Computed values

Task: estimate the r²SCAN result for Mg5Rh6As in Immm, orthorhombic.
Answer: L* (CIELAB colour) 79, colour parameter a* 0.00, color parameter b* 3 and chroma in the CIE L*a*b* colour space 3

Q: What does r²SCAN give for Li3Tb2TmSe6 in C2/m, monoclinic?
A: The splitting of the top two valence bands is 0.01 eV.

Q: What does HSE give for Li4Dy3TmTe8 in R-3m, rhombohedral (remark: 4f levels left out)?
A: The calculated E_gap is 1.55 eV.

Task: estimate the r²SCAN result for PdAl in R-3 (remark: metallic, and in good metals electrons carry most of the heat).
Answer: B/G ratio 2.32, longitudinal sound velocity vL 5.82 km/s, speed of sound (transverse waves) 3.05 km/s, average elastic wave velocity vm 3.41 km/s, θD 418 K and minimum lattice thermal conductivity κ_min 1.1 W/m·K